## CsCdInP<sub>2</sub> (cesium cadmium indium phosphide) (C2/m, #12), (100) surface, 6.8 Å thick layer
r2SCAN meta-GGA results
ionization energy: 3.6 eV

## In<sub>3</sub>BN<sub>4</sub> (P-43m, #215), silicon-for-boron substitution, 1/8 substitution
PET-OMat-S+D3(BJ) (machine-learned potential) results
substitution energy E<sub>sub</sub>: -2.4 eV

## Chevrel phase Mo<sub>6</sub>CaS<sub>8</sub>
GGA-PBEsol results
N(E) within ~0.4 eV of E<sub>F</sub>: 0.514 states/eV per atom

## MgSiO<sub>3</sub> post-perovskite (Cmcm, #63), antimony-for-magnesium substitution, 1/12 substitution
DFT-LDA results
M<sub>tot</sub> per cell: 1 μ_B
largest local spin magnetic moment μ<sub>spin</sub>: 0.272 μ_B

## CrPO5, Si substituting for P in a sheet, 1 in 4
r2SCAN+rVV10 results
M<sub>tot</sub> per cell: 3 μ_B
largest local spin magnetic moment μ<sub>spin</sub>: 0.706 μ_B

## WAu19Sn4 (R3)
HISS results
N(E) within ~0.4 eV of E<sub>F</sub>: 0.274 states/eV per atom

## BSe (R3m, #160), nanosheet, thickness 1 layer
r2SCAN+D3(BJ) results
ionization energy: 5.9 eV

## Ca-Pt-In compound CaPt<sub>2</sub>In<sub>7</sub> (I4/mmm, #139), neutral indium-site vacancy (5-fold site), relative to the pure elements, supercell of 30 atoms
GGA-PBEsol results
formation energy: 1.3 eV

## MoW<sub>3</sub>S<sub>4</sub>Te<sub>4</sub>, nanosheet
HISS results
ionization energy: 5.6 eV

## Cu2Al3 (P-3m1), In substituting for Al (6-fold site), 1 in 18
r2SCAN meta-GGA results
N(E) within ~0.4 eV of E<sub>F</sub>: 0.231 states/eV per atom

## SnCd<sub>2</sub>S<sub>2</sub>Se (P3m1, #156)
GGA-PBEsol results
incompressibility: 72 GPa

## Nb<sub>3</sub>Mo<sub>3</sub>Al<sub>2</sub>C<sub>4</sub> (niobium molybdenum aluminum carbide) (P3m1, #156), neutral niobium-site vacancy (site 1 of 3), 48 atoms/cell
r2SCAN-L results
remark: doubtful: the cells may differ in a second way, such as a distortion that only some of them made, so their differences needn't come from the stated change
N(E) within ~0.4 eV of E<sub>F</sub>: 0.483 states/eV per atom

## MgCd<sub>2</sub>HgS<sub>4</sub> (magnesium cadmium mercury sulfide) (Pm, #6), neutral mercury-site vacancy, relative to the pure elements, supercell of 32 atoms
r2SCAN+D4 results
formation energy: 3.5 eV

## RbTlS (P3m1), (11-20) surface, 4.3 Å film
HSE06 hybrid DFT results
average nearest-neighbor distance ⟨d<sub>NN</sub>⟩: 2.812 Å
geometric slab thickness excluding atomic radii: 2.776 Å
closest atom–atom distance: 2.664 Å

## Ta4Mo (I4/mmm), (001) surface, 8.2 Å film
GGA-PBEsol results
work function φ: 4.0 eV

## Fe<sub>3</sub>As (iron arsenide) (P6<sub>3</sub>/mmc, #194)
GGA-PBEsol results
second-order elastic constant C<sub>13</sub>: 93.09 GPa
second-order elastic constant C<sub>33</sub>: 250.5 GPa
second-order elastic constant C<sub>44</sub>: 22.54 GPa
largest local spin magnetic moment μ<sub>spin</sub>: 2.015 μ_B
Poisson's ratio (Voigt–Reuss–Hill average): 0.373
polycrystalline longitudinal sound velocity: 4.808 km/s